Computed values

Crystal & Symmetry & Method & Result \\
\hline
Pb2Ge3 & R3m & DFT-r2SCAN & crystallographic density Dx 6.979 g cm⁻³; ⟨dNN⟩ 2.615 Å; unit-cell edge length a 4.388 Å; unit-cell edge length c 54.14 Å; average distance from the Pb site to its 4 nearest neighbors 2.755 Å \\
trigonal AuScS2 & P3m1, #156 & DFT-HSE06 & crystallographic density Dx 6.131 g cm⁻³; ⟨dNN⟩ 2.462 Å; unit-cell edge length a 3.795 Å; unit-cell edge length c 6.647 Å; closest interatomic contact involving gold 2.332 Å \\